Crystal  Symmetry  Method  Result
Ir3Ti5  Im-3m  LDA+SOC  mean density of states in a window of roughly ±0.2 eV centred on E_F 0.972 states/eV per atom
SnAl2MgO6  P-3m1  RPA@r2SCAN  enthalpy of formation -2.72 eV atom⁻¹